| Crystal | Space group | Case | Method | Substitution energy [eV] |
|---|---|---|---|---|
| Ba₄As | R3̄m, No. 166 | La(Ba) center (12-fold site), substitution level 1/28 | hybrid DFT (HSE06) | 1.1 |